Simulation summary

Task: estimate the r2SCAN result for ZnGa2SiAs4 [I-4].
Answer: calculated band gap 1.00 eV

Q: What does AMSET without the carriers' screening of phonons (r2SCAN's bands fitted to HSE06's, with spin-orbit coupling) give for kesterite Ag2ZnGeS4 [I-4]?
A: The p-type carrier mobility at 900 K computed with AMSET is 3 cm2/V·s, the maximum p-type power factor at 900 K from AMSET is 10.9 μW/(cm K²), the Seebeck coefficient calculated with AMSET at 900 K and a hole concentration of 10¹⁹ cm⁻³ is 577 μV K⁻¹, the peak p-type ZT at 900 K with an assumed lattice thermal conductivity is 0.71, the AMSET hole mobility along the second-best axis at 900 K is 3 cm2/V·s and the polar optical phonon scattering rate of holes in the pure crystal at 900 K is 346.9 per ps.